{"formula": "KYNb6Cl18", "sg": "R3", "xc": "r²SCAN+rVV10", "average volume per atom [Å³ per atom]": 24}
{"formula": "BaSr5Fe2Ga2O12", "sg": "Amm2", "xc": "r²SCAN+U", "maximum on-site magnetic moment [μB]": 3.75, "μ_0M_s [T]": 0.00, "energy advantage of parallel spin alignment over the best alternative arrangement [meV per magnetic atom]": -43}
{"formula": "melilite-type Ba2MgGe2O7", "case": "face: (0 0 1)", "xc": "a search for surface states (r²SCAN)", "calculated band gap narrowing due to occupied surface states [eV]": 0.08}
{"formula": "CsPr2Te2I3", "sg": "Cmcm", "case": "(010) facet, against: GaAs", "xc": "HSE06, as a correction to r²SCAN", "remark": "4f levels left out", "HSE06 ionization potential [eV]": 5.48, "electron affinity (EA) from the HSE06 hybrid functional [eV]": 2.85}
{"formula": "Ti8Ge16O47Se", "sg": "P1", "case": "(100) facet", "xc": "r²SCAN", "surface energy σ [J/m2]": 0.6}
{"formula": "Nb14BeAl6C7", "sg": "P63/m", "xc": "r²SCAN", "average volume per atom [Å³ per atom]": 14}
{"formula": "Ba2AgTaO5", "sg": "Cmmm", "xc": "r²SCAN", "D_calc [g/cm^3]": 7.31, "atomisation energy per atom [eV atom⁻¹]": 5.92}
{"formula": "Na2LiAgP2O7", "sg": "C2221", "xc": "r²SCAN+rVV10", "D_calc [g/cm^3]": 3.65, "formation energy ΔEcp relative to the most competing phases [meV atom⁻¹]": 12, "atomisation energy per atom [eV atom⁻¹]": 4.84}
{"formula": "Sc5Ir4Ga", "sg": "P4/m", "case": "(120) facet", "xc": "r²SCAN", "surface energy σ [J/m2]": 1.8}
{"formula": "Sr2ScAsO6", "sg": "Fm-3m", "case": "(100) facet", "xc": "r²SCAN", "surface energy σ [J/m2]": 1.2}
{"formula": "MgAl4As4Te", "sg": "P21", "xc": "r²SCAN", "average volume per atom [Å³ per atom]": 25}
{"formula": "HfZrO2S2", "sg": "P21", "xc": "r²SCAN", "total magnetic moment per atom [μB per atom]": 0.0}
{"formula": "samarium borate", "sg": "Pnma", "xc": "HSE06", "D_calc [g/cm^3]": 6.14, "formation energy ΔEcp relative to the most competing phases [meV atom⁻¹]": 41}
{"formula": "LaPt4Hg", "sg": "Cmmm", "case": "(041) facet", "xc": "r²SCAN", "surface energy σ [J/m2]": 1.3}
{"formula": "SbO(SO4)F", "sg": "P21/c", "xc": "DD-RSH-CAM", "calculated Eg (DD-RSH-CAM) [eV]": 5.83}
{"formula": "Cu23Au7Tl2", "sg": "I4/mmm", "xc": "r²SCAN", "D_calc [g/cm^3]": 11.95, "formation energy ΔEcp relative to the most competing phases [meV atom⁻¹]": 41, "atomisation energy per atom [eV atom⁻¹]": 3.67, "electronic DOS g(EF) [per eV per atom]": 0.27}
{"formula": "Cu3Zr8N12", "sg": "R-3m", "xc": "GGA-PBEsol", "D_calc [g/cm^3]": 5.81, "formation energy ΔEcp relative to the most competing phases [meV atom⁻¹]": 140, "electronic DOS g(EF) [per eV per atom]": 0.62}
{"formula": "Ni2IrPt2AgAu", "sg": "Cmmm", "xc": "r²SCAN+rVV10", "total magnetic moment per atom [μB per atom]": 0.0}
{"formula": "BaPrAlO4", "sg": "P212121", "xc": "r²SCAN", "formation energy from the elements [eV atom⁻¹]": -3.4}
{"formula": "Sr8CuNiFe2Ge4O24", "sg": "P4mm", "xc": "r²SCAN", "calculated bandgap [eV]": 0.0}
{"formula": "K4Ti3S14", "sg": "C2/c", "xc": "DD-RSH-CAM", "calculated minimum direct energy gap less the fundamental gap with the dielectric-dependent range-separated hybrid DD-RSH-CAM [eV]": 0.09}
{"formula": "CeCoSi", "sg": "Pnma", "case": "(101) facet", "xc": "RPBE", "N adsorption energy (RPBE) [eV]": -1.21}
{"formula": "Ta2W6CoAl", "sg": "Cmmm", "xc": "r²SCAN", "bulk modulus B [GPa]": 252}
{"formula": "SrAgAsO4", "sg": "Cmcm", "case": "(112) facet", "xc": "r²SCAN", "valence band maximum below the vacuum level [eV]": 5.6}